Q: What does rev-vdW-DF2 give for an ordered monolayer of the silanetriol C6H3F5O3Si (O-H* + R-Si(OH)3 → O-Si(OH)2R* + H2O, R = pentafluorophenyl) on α-cristobalite SiO2(101) surface with 4.9 single silanol groups per nm² (molecules packed at 2.45 per nm², 1 to a cell) (remark: the silanes aren't cross-linked)?
A: The mean number of bonds to the surface is 1 per molecule and the bond length from the molecule's Si to the surface's O is 1.64 Å.

Q: What does RPBE give for a 6-atom Cu cluster on the bare (001) surface of tetragonal, β-Mo2N-type W2N (best structure from the search, no reaction with the substrate) (remark: the same calculation in r2SCAN+rVV10 missed its lab check; the surface is metastable, as it has a lower form; the flat form isn't level)?
A: The binding energy per atom against isolated adatoms (positive if bound) is 0.06 eV, the energy to detach one atom as an isolated adatom is -0.10 eV, the energy per atom relative to the bulk metal is 0.08 eV, the binding energy per atom against free atoms (positive if bound) is 2.96 eV, the energy to split into adsorbed clusters of 4 and 2 atoms is 0.84 eV and the energy to split into adsorbed clusters of 3 and 3 atoms is 0.50 eV.